Simulation summary

According to r2SCAN+rVV10, amorphous Si85Al15 oxide (remark: a learned potential made the glass) has a harmonic vibrational heat capacity per unit mass at 100 K of 0.261 kJ/(kg K), a harmonic vibrational heat capacity per unit mass at 150 K of 0.413 kJ/(kg K), a harmonic vibrational heat capacity per unit mass at 200 K of 0.542 kJ/(kg K), a harmonic vibrational heat capacity per unit mass at 250 K of 0.650 kJ/(kg K), a harmonic vibrational heat capacity per unit mass at room temperature of 0.741 kJ/(kg K) and a harmonic vibrational heat capacity per unit mass at 400 K of 0.881 kJ/(kg K).
At the r2SCAN+rVV10 level, glassy SiO2-CaO-B2O3 (molar ratio 67:24.9:8.1) (remark: a learned potential made the glass) shows a harmonic vibrational heat capacity per unit mass at 500 K of 0.963 kJ/(kg K) and a harmonic vibrational heat capacity per unit mass at 600 K of 1.02 kJ/(kg K).
According to r2SCAN+rVV10, glassy Si0.71Al0.29O0.4N0.97 (remark: a learned potential made the glass) has a harmonic vibrational heat capacity per unit mass at 500 K of 0.971 kJ/(kg K) and a harmonic vibrational heat capacity per unit mass at 600 K of 1.04 kJ/(kg K).
At the r2SCAN+rVV10 level, glassy Al2O3-TiO2 (molar ratio 55:45) (remark: a learned potential made the glass) shows a harmonic vibrational heat capacity per unit mass at 100 K of 0.219 kJ/(kg K), a harmonic vibrational heat capacity per unit mass at 150 K of 0.386 kJ/(kg K), a harmonic vibrational heat capacity per unit mass at 200 K of 0.531 kJ/(kg K), a harmonic vibrational heat capacity per unit mass at 250 K of 0.649 kJ/(kg K), a harmonic vibrational heat capacity per unit mass at room temperature of 0.740 kJ/(kg K) and a harmonic vibrational heat capacity per unit mass at 400 K of 0.864 kJ/(kg K).
At the DFT (r2SCAN) level, melt-quenched amorphous Fe81B10P9 (remark: a learned potential made the glass) shows a harmonic vibrational heat capacity per unit mass at 500 K of 0.482 kJ/(kg K) and a harmonic vibrational heat capacity per unit mass at 600 K of 0.489 kJ/(kg K).
At the r2SCAN+rVV10 level, glassy Ge39Se27S22P12 (remark: a learned potential made the glass) shows a harmonic vibrational heat capacity per unit mass at 100 K of 0.246 kJ/(kg K), a harmonic vibrational heat capacity per unit mass at 150 K of 0.310 kJ/(kg K), a harmonic vibrational heat capacity per unit mass at 200 K of 0.346 kJ/(kg K), a harmonic vibrational heat capacity per unit mass at 250 K of 0.366 kJ/(kg K), a harmonic vibrational heat capacity per unit mass at room temperature of 0.379 kJ/(kg K) and a harmonic vibrational heat capacity per unit mass at 400 K of 0.393 kJ/(kg K).
At the r2SCAN+rVV10 level, amorphous As5Se70Te25 (remark: a learned potential made the glass) shows a harmonic vibrational heat capacity per unit mass at 500 K of 0.270 kJ/(kg K) and a harmonic vibrational heat capacity per unit mass at 600 K of 0.271 kJ/(kg K).
According to r2SCAN+rVV10, glassy Se38Sb35Te27 (remark: a learned potential made the glass) has a harmonic vibrational heat capacity per unit mass at 100 K of 0.187 kJ/(kg K), a harmonic vibrational heat capacity per unit mass at 150 K of 0.210 kJ/(kg K), a harmonic vibrational heat capacity per unit mass at 200 K of 0.219 kJ/(kg K), a harmonic vibrational heat capacity per unit mass at 250 K of 0.224 kJ/(kg K), a harmonic vibrational heat capacity per unit mass at room temperature of 0.226 kJ/(kg K) and a harmonic vibrational heat capacity per unit mass at 400 K of 0.229 kJ/(kg K).